Calculated properties

- 4H-SiC (space group P63mc), Mg on Si's site next to P on C's site, 4H polytype, charge +1, nearly C3v symmetry: PBEsol at r2SCAN's lattice (remark: the ground state's spin is unsure) mean Mg–C distance over 3 neighbors of the defect Mg atom in a 96-site cell with one k-point 2.068 Å